Simulation summary

At the rVV10 level, C10H4F3NO2S in P21/c (at 2 GPa) shows a frequency of the lowest Γ-point optical mode (negative values denote imaginary frequencies) of 20.50 cm⁻¹. At the rVV10 level, C₈H₇SbS₂ in P2₁, monoclinic shows an electron effective mass m* of 1.24 m₀. At the HSE level, ZrW3O8 in Cm shows a calculated band gap E_g of 0.00 eV. According to HSE12, GaAlCd₂Ti₂Hf₂ in Pmm2, orthorhombic (keeping the Hf₂Ti₂In₂AlGa lattice) has a D(E) averaged from about 0.4 eV below to about 0.4 eV above E_F of 0.639 states/eV per atom.